Calculated properties

trigonal calcium bismuth sulfide (Ca<sub>6</sub>Bi<sub>2</sub>S<sub>9</sub>) [P-31m], neutral missing S atom, sulfur chemical potential at its upper limit | r2SCAN+rVV10 | formation energy 3.02 eV
orthorhombic Hf<sub>3</sub>CoPt<sub>2</sub>SnSb<sub>2</sub> [Imm2], neutral missing Co atom, cobalt chemical potential at its upper limit | DFT (r2SCAN) | formation energy 1.24 eV
monoclinic KBa<sub>7</sub>Bi<sub>2</sub>SbTe<sub>3</sub> [P2<sub>1</sub>/m], neutral missing Te atom, tellurium chemical potential at its upper limit | r2SCAN+rVV10 | formation energy 4.50 eV
tetragonal calcium tin telluride (Ca<sub>2</sub>SnTe<sub>3</sub>) [I4/mmm], neutral missing Ca atom, calcium chemical potential at its upper limit | DFT (r2SCAN) | formation energy 3.71 eV
trigonal InGeAsO<sub>6</sub> [P312], neutral missing O atom, oxygen chemical potential at its upper limit | hybrid DFT (HSE06) | formation energy 4.16 eV
orthorhombic scandium vanadium oxide (ScVO<sub>3</sub>) [Ibca], neutral missing Sc atom, scandium chemical potential at its upper limit | DFT (r2SCAN) | formation energy 6.87 eV
barium nickelate [No. 166], neutral Va_O, in the oxygen-rich limit | r2SCAN+U | formation energy 0.50 eV
hexagonal manganese vanadium sulfide (MnV<sub>2</sub>S<sub>3</sub>) [P6<sub>3</sub>/mcm], neutral missing Mn atom, manganese chemical potential at its upper limit | DFT (r2SCAN) | formation energy 1.37 eV
triclinic ruthenium tungsten selenide (RuW<sub>2</sub>Se<sub>4</sub>) [P-1], neutral missing W atom, tungsten chemical potential at its upper limit | r2SCAN+rVV10 | formation energy 2.83 eV
GaAl3O6 [R3], neutral Ga vacancy, Ga-rich | DFT (r2SCAN) | formation energy 9.69 eV
hexagonal KB<sub>4</sub>CN<sub>3</sub> [P-6m2], neutral missing N atom, nitrogen chemical potential at its upper limit | DFT (r2SCAN) | formation energy 7.32 eV
orthorhombic yttrium zirconium nitride (YZr<sub>5</sub>N<sub>8</sub>) [Pmn2<sub>1</sub>], neutral missing N atom, nitrogen chemical potential at its upper limit | DFT (r2SCAN) | formation energy -2.72 eV
tetragonal Ba<sub>2</sub>LaCu<sub>2</sub>TaO<sub>9</sub> [P4/mmm], neutral missing O atom, oxygen chemical potential at its upper limit | DFT (r2SCAN) | formation energy -0.17 eV
cubic lutetium aluminum titanium oxide (Lu<sub>3</sub>Al<sub>3</sub>Ti<sub>2</sub>O<sub>12</sub>) [Ia-3d], neutral missing Al atom, aluminum chemical potential at its upper limit | DFT (r2SCAN) | formation energy 1.86 eV
hexagonal intermetallic Sm<sub>3</sub>IrIn<sub>5</sub> [P-62m], neutral missing In atom, indium chemical potential at its upper limit | DFT (r2SCAN) | formation energy 1.79 eV
monoclinic InAs<sub>2</sub>O<sub>6</sub> [Cc], neutral missing O atom, oxygen chemical potential at its upper limit | hybrid DFT (HSE06) | formation energy 1.45 eV